DFT results

At the r²SCAN level, Ge<sub>5</sub>Yb<sub>3</sub> [P-62m] shows a ħω_p (intraband, unscreened) of 2.76 eV, a lowest plasmon energy of 14.96 eV, a total solar absorptance of an opaque surface of 44 %, a luminous transmittance of a 10 nm thick film of 17 %, a width of the hyperbolic region of 0.00 eV and an average interband dielectric loss factor ε″ over the 800–2500 nm band of 35.
At the r²SCAN level, CuScSn [P-62m] shows a formation enthalpy of -0.52 eV atom⁻¹.
According to r2SCAN+rVV10, C<sub>17</sub>H<sub>18</sub>N<sub>2</sub>O<sub>2</sub> [P-1] has a NN C–H separation of 1.08 Å, a NN C–O separation of 1.23 Å, a NN C–N separation of 1.35 Å and a NN C–C separation of 1.36 Å.
At the r²SCAN level, Ba<sub>2</sub>La<sub>3</sub>Cu<sub>2</sub>CmO<sub>10</sub> [Amm2] shows a m<sub>e</sub>* along c of 6.3 m₀ and an electron effective mass along [100] of 7.3 m₀.
At the r²SCAN level, LaZn2Ge2 [I4/mmm] shows an ω<sub>p</sub> of 5.26 eV, an RMS Fermi velocity of 7.54 ×10⁵ m/s, a product of resistivity and mean free path of 14.2 ×10⁻¹⁶ Ω m², a minimum plasma frequency of 4.21 eV, a ħω_p (max) of 6.91 eV and a resistivity–mean free path product along the best axis of 8.89 ×10⁻¹⁶ Ω m².
According to r²SCAN, GaIrLa<sub>3</sub> [P-1] has a mean Bader basin volume V<sub>Bader</sub> of La of 27.1 Å³, a mean Bader basin volume V<sub>Bader</sub> of Ir of 30.8 Å³ and a mean Bader basin volume V<sub>Bader</sub> of Ga of 34.0 Å³.
According to r²SCAN, NNb<sub>3</sub> [Pnma] has an elastic modulus c<sub>44</sub> of 115 GPa, an elastic modulus c<sub>55</sub> of 123 GPa and an elastic modulus c<sub>66</sub> of 38.4 GPa.
As measured, Br6K2W (phase not stated) has a Curie-Weiss temperature of -200 K. According to r2SCAN+U+rVV10, Br<sub>6</sub>K<sub>2</sub>W [I4/m] has an AFM–PM transition temperature T<sub>N</sub> of 7.2 K, a magnetic transition temperature from mean-field theory (MFT) of 11 K, a θ<sub>CW</sub> of -20 K, a bandwidth of the spin-wave dispersion of 4.0 meV, a fastest spin-wave speed of 3.4 km/s and a lowest magnon velocity of 1.3 km/s.
At the r²SCAN level, LiAc2RuO6 [P21/c] shows a formation enthalpy of -2.72 eV atom⁻¹.
According to r2SCAN with spin–orbit coupling, BaAl2O4 [P6322] has a SOC-induced valence-band spin splitting of 0.00 meV and a magnitude of the conduction-band spin splitting of 0.00 meV.
At the r2SCAN+rVV10 level, Cs<sub>2</sub>PaS<sub>3</sub> [C2/m] shows a magnitude of the Pa spin magnetic moment with spin-orbit coupling of 0.86 Bohr magnetons.
At the r²SCAN level, AlBaSnZn<sub>2</sub> [I4mm] shows a L* of 79, an a* (CIELAB colour) of -2, a b* of -1 and a colour coordinate C* (CIELAB) of 2.
According to r²SCAN, Ag<sub>2</sub>Al<sub>5</sub>La [Immm] has an interband imaginary permittivity ε″ at 3 eV of 19 and an interband imaginary permittivity ε″ at 5 eV of 5.0.
According to HSE, CaIrO<sub>6</sub>Tl<sub>2</sub> [P2<sub>1</sub>/c] has a maximum magnitude of the atomic-sphere moment μ(Ir) of 0.53 Bohr magnetons.
At the r2SCAN+rVV10 level, Br<sub>6</sub>CaCdCs<sub>2</sub> [P-3m1] shows an average electron effective mass of 0.50 m₀.
According to r²SCAN, K<sub>3</sub>Nb<sub>2</sub>O<sub>8</sub>Sc [P-3m1] has an effective hole mass parallel to the ab plane of 3.0 m₀ and a hole mass parallel to the c-axis of 3.9 m₀.
According to r²SCAN, CaCrZr2N4 [Cmcm] has a 3d-projected electron count per Cr site in the occupied bands of 4.5, a normalized first moment of the occupied Cr 3d projected density of states about E<sub>F</sub> of -3.63 eV, a 4d-projected electron count per Zr site in the occupied bands of 2.3, a normalized first moment of the occupied Zr 4d projected density of states about E<sub>F</sub> of -3.98 eV, a 2p-projected electron count per N site in the occupied bands of 4.2 and a normalized first moment of the occupied N 2p projected density of states about E<sub>F</sub> of -4.54 eV.
At the r²SCAN level, Ga<sub>3</sub>RhRu<sub>2</sub>Zr<sub>3</sub> [P-62m] shows a magnitude of the Ga quadrupole coupling constant of 15.8 MHz and a max. NQR freq. (Ga) of 7.90 MHz.
According to r²SCAN, AuLa<sub>4</sub>Ru<sub>2</sub> [Cc] has an ω<sub>p</sub> of 1.65 eV, an RMS Fermi velocity of 2.19 ×10⁵ m/s, a product of resistivity and mean free path of 42.4 ×10⁻¹⁶ Ω m², a minimum plasma frequency of 1.50 eV, a ħω_p (max) of 1.88 eV and a resistivity–mean free path product along the best axis of 35.2 ×10⁻¹⁶ Ω m².
At the HSE level, Cs4CaPb3F12 [Im-3m] shows a calculated band-gap energy (incl. SOC) of 3.60 eV.
According to r2SCAN+rVV10, Br<sub>2</sub>Sc<sub>2</sub>Se [R-3m] has a formation enthalpy of -1.83 eV atom⁻¹.
At the r²SCAN level, Mg<sub>8</sub>Pd<sub>6</sub>Sc [R-3] shows a mean Bader basin volume V<sub>Bader</sub> of Sc of 11.8 Å³, a mean Bader basin volume V<sub>Bader</sub> of Mg of 7.3 Å³ and a mean Bader basin volume V<sub>Bader</sub> of Pd of 35.6 Å³.
At the r2SCAN+rVV10 level, C7H5NdO7S [P-1] shows a 5d-projected electron count per Nd site in the occupied bands of 1.1, a centre of gravity of the occupied Nd 5d states with respect to the top of the valence band of -4.59 eV, a 1s-projected electron count per H site in the occupied bands of 0.6, a centre of gravity of the occupied H 1s states with respect to the top of the valence band of -6.34 eV, a 2p-projected electron count per C site in the occupied bands of 2.6 and a centre of gravity of the occupied C 2p states with respect to the top of the valence band of -4.99 eV.
At the r²SCAN level, AlScZn [Imma] shows a volume-normalized absorption cross section of a small nanosphere in water (400–700 nm) of 19 μm²/μm³ and a volume-normalized absorption cross section of a small nanosphere in water (700–1350 nm) of 6.6 μm²/μm³.
At the r2SCAN+rVV10 level, BaSb2S4 [P21/c] shows an elastic modulus c<sub>11</sub> of 58.8 GPa, an elastic modulus c<sub>12</sub> of 26.6 GPa, an elastic modulus c<sub>13</sub> of 19.3 GPa, an elastic modulus c<sub>22</sub> of 52.8 GPa, an elastic modulus c<sub>23</sub> of 23.7 GPa and an elastic modulus c<sub>33</sub> of 52.5 GPa.
At the r2SCAN+rVV10 level, Cs<sub>5</sub>F<sub>3</sub>H<sub>2</sub> [C2/m] shows a mean Bader basin volume V<sub>Bader</sub> of Cs of 38.0 Å³, a mean Bader basin volume V<sub>Bader</sub> of H of 21.8 Å³ and a mean Bader basin volume V<sub>Bader</sub> of F of 18.2 Å³.
At the r²SCAN level, CuLa<sub>2</sub>O<sub>6</sub>Pd [P2<sub>1</sub>/c] shows an average volume per atom of 12.3 Å³ per atom.
At the r²SCAN level, HfIn<sub>3</sub>Pd<sub>12</sub> [P4/mmm] shows a zz component of the Hf electric-field-gradient tensor in its principal axis system of -0.59 ×10²¹ V/m², a quadrupole asymmetry parameter for hafnium of 0.00, a magnitude of the Hf quadrupole coupling constant of 48.4 MHz and a max. NQR freq. (Hf) of 10.4 MHz.
At the r²SCAN level, CoMoTi<sub>6</sub> [I4/mmm] shows a mean Bader basin volume V<sub>Bader</sub> of Ti of 14.5 Å³, a mean Bader basin volume V<sub>Bader</sub> of Mo of 22.4 Å³ and a mean Bader basin volume V<sub>Bader</sub> of Co of 18.6 Å³.
At the r2SCAN+rVV10 level, C2H6AlCl3Te [Pbcm] shows a formation enthalpy of -0.65 eV atom⁻¹.
According to r²SCAN, Na<sub>4</sub>NpO<sub>4</sub>(OH)<sub>3</sub>·2H<sub>2</sub>O [P-1] has a calculated electronic band gap of 1.72 eV.
At the r²SCAN level, MnSe<sub>5</sub>Zn<sub>4</sub> [P3m1] shows a formation enthalpy of -0.86 eV atom⁻¹.